- Fe2PtPd2Ni3 (space group Pmm2), on the lattice of Fe2CoPd2Ni3: PBE magnetic moment 1.1 Bohr magnetons per atom
- InSbSe₂Te (space group R3m): SevenNet-l3i5+D3(BJ) (machine-learned potential) lowest optical-branch frequency at the BZ center (negative for an imaginary mode) 48.50 cm⁻¹